At the RPBE//rev-vdW-DF2 level, the reaction Mo(PF3)6* → Mo(PF3)5* + PF3* on Mo(110) (remark: only an estimate, as no saddle converged; a reactant or product has no intact minimum; further bonds break past the saddle) shows a transition-state energy relative to the gas-phase reactant of 2.55 eV.